Computed values

We ran r²SCAN+rVV10 on the ligand transfer F* + SiFCl3 → Cl* + SiF2Cl2, which hands Cl to a top Al atom (originally bonded to 3 O and 3 F) on fluorinated α-Al$_{2}$O$_{3}$(0001) with 15.3×10¹⁴ F/cm² (1.37 nm² cell) (remark: not checked against measurements) and found that its pre-reaction adsorption energy, negative for a bound state is -0.30 eV and its energy of the separated products relative to the separated reactants, in the most stable surface configuration found is 0.60 eV.
We ran HSE06-D3(BJ)//r²SCAN+rVV10 with a ωB97M-V cluster correction on the reaction O-WF5* + iPrOH → O-WF4(OiPr)* + HF (co-reactant's ligand exchange; following O-H* + WF6 → O-WF5* + HF; the grafted W is bonded to one O of the surface) on α-cristobalite SiO$_{2}$(101) surface with 4.9 single silanol groups/nm² (1.63 nm² cell) (remark: not checked against measurements) and found that its adsorption energy prior to reaction (negative values indicate binding) is -0.95 eV, its E(separated products) − E(separated reactants) is -0.37 eV, its reaction energy from isolated reactants to adsorbed products (before desorption) is -0.61 eV and its desorption energy of the gas-phase product is 0.24 eV.
We ran r²SCAN+rVV10 on the etch step (*N)2(*NH)SiH + H2O(g) → (*N)2SiH(OH)···*NH2 (H2O adding across the Si-N back bond (to *NH)) on β-Si$_{3}$N$_{4}$(0001) with 6.0 × 10¹⁴ NH$_{2}$/cm² and 6.0 × 10¹⁴ NH/cm² (1.50 nm² cell) (remark: not checked against measurements) and found that its pre-reaction adsorption energy (negative = favorable) is -0.62 eV.
When the reaction PH3(g) → PH2* + H* (dissociative adsorption) at two top atoms that face each other across a trough (bare Si and bare Si) on otherwise H-terminated Si(110) (1.25 nm² cell) is calculated with ωB97M-V//r²SCAN+rVV10 (remark: not checked against measurements), the adsorption energy prior to reaction, negative for binding is -1.21 eV and the energy change on going from the separated reactants to the product is -2.87 eV.
We ran HSE06-D3(BJ)//r²SCAN+rVV10 on the etch step (*Ge)GeF3 + H2O(g) → *GeH + GeF3(OH)(g) (H2O breaking the last Ge-Ge back bond) on Ge(111), with one H on each top Ge atom (1.25 nm² cell) (remark: not checked against measurements) and found that its pre-reaction adsorption energy (negative = favorable) is -0.27 eV, its E(separated products) − E(separated reactants) is 0.80 eV, its reaction energy from separated reactants to adsorbed products is 0.50 eV and its desorption energy of the gas-phase product is 0.30 eV.
When the reaction O-ZrCl3* + H2O → O-ZrCl2(OH)* + HCl (co-reactant's ligand exchange; following O-H* + ZrCl4 → O-ZrCl3* + HCl; the grafted Zr is bonded to one O and one OH of the surface) on OH-functionalized amorphous HfO$_{2}$ (6.7 groups/nm²) (1.19 nm² cell) is calculated with HSE06-D3(BJ)//r²SCAN+rVV10 (remark: not checked against measurements; includes a rearrangement of the surface; one patch of a glass that a learned potential made), the adsorption energy prior to reaction (negative values indicate binding) is -0.97 eV.
When the reaction O-H* + Ti(NMe2)4 → O-Ti(NMe2)3* + HNMe2 (first ligand exchange) on Si$_{0.5}$Ge$_{0.5}$(100) with dimer Si sites terminated by OH and dimer Ge sites by H, in a side-to-side alternating pattern along the row (1.22 nm² cell) is calculated with HSE06-D3(BJ)//r²SCAN+rVV10 (remark: not checked against measurements; one random arrangement of the alloy), the adsorption energy prior to reaction, negative for binding is -1.00 eV, the energy of reaction between isolated reactants and isolated products is -1.59 eV, the reaction energy from separated reactants to adsorbed products, before desorption is -1.78 eV and the desorption energy of the gaseous product is 0.19 eV.